First-principles data

RuCoIrNiSi8 (space group P2/m); PBEsol (remark: doubtful: the cell and its end members may not have kept one structure); energy of mixing from RuCo2NiSi8 and RuIr2NiSi8 in the Cmmm structure 7.738 meV/atom